Computed values

When the (012) surface of TaPd3 in Pmmn is calculated with r²SCAN, the γ_surf is 2.12 J/m2. When the (100) surface of ZrRuPo in F-43m is calculated with r²SCAN (remark: may be polar), the γ_surf is 1.70 J/m2. We ran r²SCAN on the (10-12) surface of TiWN2 in P-6m2 and found that its γ_surf is 2.87 J/m2. When the (001) surface of Sr3AlSb2P in Cmce is calculated with r²SCAN+rVV10, the γ_surf is 0.49 J/m2.